crystal; symmetry; method; remark; result
Ni3PtPd3Mn; P-4m2, No. 115; TASK; doubtful; "N(E) within ~0.2 eV of EF 0.846 states/eV per atom; spin polarization around the Fermi energy -61.13 %; largest atomic spin magnetic moment 4.012 μB"
Al6Ga2Ru; P-62m, No. 189; DFT-PBEsol; without LO-TO splitting; highest optical phonon frequency at Γ 329 cm⁻¹
Mo2Al2CrC5; R3m, No. 160; LAK; -; "N(E) within ~0.2 eV of EF 0.435 states/eV per atom; spin polarization around the Fermi energy 12.51 %; largest atomic spin magnetic moment 2.203 μB"
Sn3GaPd2Sc3; P-6, No. 174; MACE-MPA-0 (machine-learned potential); -; E_form -0.72 eV atom⁻¹